First-principles data

[r2SCAN] Y-decorated O vacancy (2 Y for 2 adjacent Hf) near the interface of m-HfO2(001) on a-SiO2, within monoclinic HfO2, 0.2 Å away from interface no. 1 (remark: one site in one model; one charge is only metastable; the defect moves or rebonds away from this site; involves a charge at which the stack's own anions bond to each other; the same calculation in HSE06 missed its lab check): height of the +2/0 charge-state transition level above the valence band maximum of monoclinic HfO2 = -0.18 eV